Simulation summary

* La2Mn3FeSi4 in P-4m2: r2SCAN meta-GGA number of electrons in occupied 3d states per Fe atom 6.9, normalized first moment of the occupied Fe 3d projected density of states about EF -1.74 eV, number of electrons in occupied 3p states per Si atom 3.2, normalized first moment of the occupied Si 3p projected density of states about EF -3.12 eV
* AuCu3-type ThSn3: r2SCAN meta-GGA number of electrons in occupied 6d states per Th atom 2.8, normalized first moment of the occupied Th 6d projected density of states about EF -3.25 eV, number of electrons in occupied 5f states per Th atom 0.7, normalized first moment of the occupied Th 5f projected density of states about EF -1.11 eV, number of electrons in occupied 5s states per Sn atom 1.5, normalized first moment of the occupied Sn 5s projected density of states about EF -7.18 eV